Task: estimate the DFT (r2SCAN) result for the 119Sn Mössbauer resonance in CaMgSn intermetallic in P2_1/m.
Answer: mean isomer shift δ with respect to CaSnO3 or SnO2 1.78 mm/s

Task: estimate the r2SCAN+rVV10 result for the 119Sn Mössbauer resonance in copper protactinium tin sulfide CuPaSn2S5 in Cmc2_1.
Answer: mean isomer shift δ with respect to CaSnO3 or SnO2 3.54 mm/s

Q: What does DFT (r2SCAN) give for the 119Sn Mössbauer resonance in Er2NiSn6 intermetallic in Cmmm?
A: The mean isomer shift δ with respect to CaSnO3 or SnO2 is 2.06 mm/s.

Q: What does DFT (r2SCAN) give for the 119Sn Mössbauer resonance in Ni2RhSn4 intermetallic in R-3m?
A: The mean isomer shift δ with respect to CaSnO3 or SnO2 is 1.90 mm/s.

Task: estimate the DFT (r2SCAN) result for the 119Sn Mössbauer resonance in SrCa2Sn9 intermetallic in P4/mmm.
Answer: mean isomer shift δ with respect to CaSnO3 or SnO2 2.60 mm/s

Task: estimate the r2SCAN+rVV10 result for the 119Sn Mössbauer resonance in barium tin phosphide BaSnP2 in C2/c.
Answer: mean isomer shift δ with respect to CaSnO3 or SnO2 1.54 mm/s

Task: estimate the r2SCAN+rVV10 result for the 119Sn Mössbauer resonance in cesium tin oxide Cs2Sn2O3 in Pnma.
Answer: mean isomer shift δ with respect to CaSnO3 or SnO2 2.08 mm/s

Q: What does DFT (r2SCAN) give for the 119Sn Mössbauer resonance in Y2Ru3Sn5 intermetallic in Ibam?
A: The mean isomer shift δ with respect to CaSnO3 or SnO2 is 1.77 mm/s.

Q: What does DFT (r2SCAN) give for the 119Sn Mössbauer resonance in RhInSn3 intermetallic in C2/m?
A: The mean isomer shift δ with respect to CaSnO3 or SnO2 is 2.32 mm/s.

Task: estimate the DFT (r2SCAN) result for the 119Sn Mössbauer resonance in Nb12IrSn3 intermetallic in Pmmm.
Answer: mean isomer shift δ with respect to CaSnO3 or SnO2 1.41 mm/s

Q: What does DFT (r2SCAN) give for the 119Sn Mössbauer spectrum of InGa2Sn4 in Cmmm?
A: The mean isomer shift δ with respect to CaSnO3 or SnO2 is 2.61 mm/s.

Q: What does DFT (r2SCAN) give for the 119Sn Mössbauer resonance in LaIrPdSn2 intermetallic in P4/nmm?
A: The mean isomer shift δ with respect to CaSnO3 or SnO2 is 1.62 mm/s.

Task: estimate the DFT (r2SCAN) result for the 119Sn Mössbauer spectrum of Ca5Sn3O in I4/mcm.
Answer: mean isomer shift δ with respect to CaSnO3 or SnO2 1.99 mm/s

Task: estimate the DFT (r2SCAN) result for the 119Sn Mössbauer spectrum of In14Sn5S26 in Cm.
Answer: mean isomer shift δ with respect to CaSnO3 or SnO2 3.78 mm/s

Q: What does DFT (r2SCAN) give for the 119Sn Mössbauer spectrum of Sr2Pd4ZnSn3 in P-4m2?
A: The mean isomer shift δ with respect to CaSnO3 or SnO2 is 1.82 mm/s.

Q: What does DFT (r2SCAN) give for the 119Sn Mössbauer resonance in ordered Au2In0.5Ga0.5Sn in Imma?
A: The mean isomer shift δ with respect to CaSnO3 or SnO2 is 2.50 mm/s.